r²SCAN+rVV10 predicts that BaMg2P2 in P-3m1 has a ρ_calc of 3.31 g/cc, an energy relative to competing phases of -120 meV per atom and a cohesive energy (E_coh) of 3.72 eV atom⁻¹. r²SCAN predicts that MgRuGe in I4mm has a ρ_calc of 7.22 g/cc, an energy relative to competing phases of 44 meV per atom, a cohesive energy (E_coh) of 4.29 eV atom⁻¹ and an electronic density of states at the Fermi level N(EF) of 0.10 per eV per atom. r²SCAN gives orthorhombic Cs2SnBiAs (cesium tin bismuth arsenide) in Pbam a ρ_calc of 4.86 g/cc, an energy relative to competing phases of 12 meV per atom and a cohesive energy (E_coh) of 2.46 eV atom⁻¹. PBEsol gives tetragonal ZrBeP (zirconium beryllium phosphide) in P4/nmm a ρ_calc of 5.28 g/cc and an electronic density of states at the Fermi level N(EF) of 0.44 per eV per atom. BEEF-vdW predicts that LiAcH3 in Pm-3m has a ρ_calc of 6.42 g/cc and an electronic density of states at the Fermi level N(EF) of 0.39 per eV per atom. r²SCAN gives ScOCl in Pmmn a ρ_calc of 2.76 g/cc. r²SCAN gives elpasolite-type K2NaGaF6 a ρ_calc of 3.41 g/cc, an energy relative to competing phases of -44 meV per atom and a cohesive energy (E_coh) of 4.18 eV atom⁻¹. r²SCAN predicts that Ir3AgZn2Al2 in P4/mmm has a ρ_calc of 12.89 g/cc, an energy relative to competing phases of 33 meV per atom, a cohesive energy (E_coh) of 4.91 eV atom⁻¹ and an electronic density of states at the Fermi level N(EF) of 0.25 per eV per atom. PBEsol gives tetragonal intermetallic SrMg4Ga3 in P4/mmm a ρ_calc of 3.56 g/cc and an electronic density of states at the Fermi level N(EF) of 0.38 per eV per atom. r²SCAN predicts that rhombohedral intermetallic Li2BaZn2 in R-3m has a ρ_calc of 3.75 g/cc, an energy relative to competing phases of 39 meV per atom, a cohesive energy (E_coh) of 1.76 eV atom⁻¹ and an electronic density of states at the Fermi level N(EF) of 0.54 per eV per atom. PBEsol gives tetragonal KNb2O5 (potassium niobium oxide) in I-4m2 a ρ_calc of 5.14 g/cc and an electronic density of states at the Fermi level N(EF) of 0.12 per eV per atom. r²SCAN+rVV10 predicts that orthorhombic RbScZnPo3 in Cmcm has a ρ_calc of 6.74 g/cc, an energy relative to competing phases of -29 meV per atom and a cohesive energy (E_coh) of 3.26 eV atom⁻¹. r²SCAN gives tetragonal Ca2Sb (calcium antimonide) in I4/mmm a ρ_calc of 3.54 g/cc, an energy relative to competing phases of -3 meV per atom and a cohesive energy (E_coh) of 3.30 eV atom⁻¹. Measurements on Ca2Sb (I4mm) find a density of 3.65 g/cm³ (single crystal). PBEsol gives monoclinic MgZr2S4 (magnesium zirconium sulfide) in P2/m a ρ_calc of 4.10 g/cc and an electronic density of states at the Fermi level N(EF) of 0.38 per eV per atom. r²SCAN gives rhombohedral B3AsSe6 in R-3 a ρ_calc of 3.19 g/cc, an energy relative to competing phases of 65 meV per atom and a cohesive energy (E_coh) of 3.79 eV atom⁻¹. r²SCAN predicts that YPd7As2 in I4/mmm has a ρ_calc of 9.64 g/cc, an energy relative to competing phases of 23 meV per atom, a cohesive energy (E_coh) of 4.46 eV atom⁻¹ and an electronic density of states at the Fermi level N(EF) of 0.46 per eV per atom.